Computed values

The (110) face of ReMo5CuCa17O36 in P1 was studied in r²SCAN (remark: may be polar), where its surface energy γ equals 0.96 J m⁻².
The (110) surface of HfMo7 in C2/m was studied in r²SCAN, where its surface energy γ equals 3.18 J m⁻².